Simulation summary

compound	space group	case	theory	remark	result
θ-Al2O3	-	Hf–vacancy complex (Hf_Al–V_O), in its lowest form at each charge	hybrid DFT (HSE06)	the supercell may bias an open shell's anisotropy; not checked against measurements	P_min (q = 0), lowest principal value of the elastic dipole tensor Pij (P > 0 for expansion) 5.5 eV; median of the three elastic dipole tensor eigenvalues for the defect with charge 0 (positive when the crystal tends to expand) 7.3 eV; elastic dipole tensor, max. principal value (q = 0, > 0 for expansion) 13.4 eV
4H-SiC	P6_3mc	B–vacancy complex (B_Si–V_Si), in its lowest form at each charge	DFT (r2SCAN)	the spin is unsure; the pair may not be bound; not checked against measurements	lowest principal value of the elastic dipole tensor for q = -3, EF = E_VBM (positive = expansive) -10.6 eV; median eigenvalue of Pij for q = -3 and EF = Ev (positive = lattice expansion) -5.2 eV; maximum principal elastic dipole, charge -3, EF − E_VBM = 0 (positive for expansion) 7.1 eV